Simulation summary

Compound & Functional & Result \\
\hline
SiICH$_2$CHCH$_2$ on Si-terminated MnP-type RhSi(011), axes b < a < c & rev-vdW-DF2 & nearest surface Si distance from adsorbate C 1.96 Å; nearest surface Rh distance from adsorbate Si 2.32 Å; nearest surface Si distance from adsorbate I 2.83 Å; r$_{max}$(C–C), adsorbate-internal bonds 1.57 Å; internal C-Si bond length of the adsorbate 1.91 Å; internal Si-I bond length of the adsorbate 2.66 Å \\
CH$_3$CH$_2$CH$_2$CH$_2$ adsorbate on a Ni/Si-terminated NiSi(010) slab (bulk axes b < a < c) & rev-vdW-DF2 & nearest surface Si distance from adsorbate C 1.92 Å; r$_{max}$(C–C), adsorbate-internal bonds 1.53 Å \\